Q: What does r2SCAN+rVV10 give for the 119Sn Mössbauer spectrum of monoclinic Ce₂Rb₃S₆Sn [C2/m, No. 12]?
A: The tin isomer shift referenced to SnO₂ or CaSnO₃ is 3.96 mm/s, the QS(Sn) is 0.04 mm/s, the electric field gradient (EFG) Vzz at tin nuclei is -0.45 ×10²¹ V/m² and the quadrupole asymmetry parameter for tin is 0.32.

Task: estimate the r2SCAN result for the 119Sn Mössbauer spectrum of hexagonal AuCa₃Ge₂Sn₃ [P-62m, No. 189].
Answer: tin isomer shift referenced to SnO₂ or CaSnO₃ 2.33 mm/s, QS(Sn) 0.73 mm/s, electric field gradient (EFG) Vzz at tin nuclei -8.35 ×10²¹ V/m² and quadrupole asymmetry parameter for tin 0.55

Q: What does r2SCAN give for the 119Sn Mössbauer spectrum of rhombohedral AuPSn₂ [R-3m, No. 166]?
A: The tin isomer shift referenced to SnO₂ or CaSnO₃ is 2.45 mm/s, the QS(Sn) is 0.28 mm/s, the electric field gradient (EFG) Vzz at tin nuclei is -3.36 ×10²¹ V/m² and the quadrupole asymmetry parameter for tin is 0.00.

Q: What does r2SCAN give for the 119Sn Mössbauer spectrum of TaSnSb [Fddd]?
A: The tin isomer shift referenced to SnO₂ or CaSnO₃ is 2.01 mm/s, the QS(Sn) is 2.04 mm/s, the electric field gradient (EFG) Vzz at tin nuclei is -24.1 ×10²¹ V/m² and the quadrupole asymmetry parameter for tin is 0.38.

Task: estimate the r2SCAN result for the 119Sn Mössbauer spectrum of tetragonal NbRhRuSn [I-4m2, No. 119].
Answer: tin isomer shift referenced to SnO₂ or CaSnO₃ 1.31 mm/s, QS(Sn) -0.42 mm/s, electric field gradient (EFG) Vzz at tin nuclei 5.06 ×10²¹ V/m² and quadrupole asymmetry parameter for tin 0.00

Q: What does r2SCAN give for the 119Sn Mössbauer spectrum of monoclinic Ag₈SnZn₂ [P2/m, No. 10]?
A: The tin isomer shift referenced to SnO₂ or CaSnO₃ is 2.08 mm/s, the QS(Sn) is -0.82 mm/s, the electric field gradient (EFG) Vzz at tin nuclei is 9.58 ×10²¹ V/m² and the quadrupole asymmetry parameter for tin is 0.44.

Q: What does r2SCAN give for the 119Sn Mössbauer spectrum of tetragonal MgSnZr [P4/nmm, No. 129]?
A: The tin isomer shift referenced to SnO₂ or CaSnO₃ is 1.77 mm/s, the QS(Sn) is -0.74 mm/s, the electric field gradient (EFG) Vzz at tin nuclei is 8.95 ×10²¹ V/m² and the quadrupole asymmetry parameter for tin is 0.00.

Task: estimate the r2SCAN result for the 119Sn Mössbauer spectrum of Ba2Zn4SnSi3 [P-4m2].
Answer: tin isomer shift referenced to SnO₂ or CaSnO₃ 2.17 mm/s, QS(Sn) 1.89 mm/s, electric field gradient (EFG) Vzz at tin nuclei -22.8 ×10²¹ V/m² and quadrupole asymmetry parameter for tin 0.00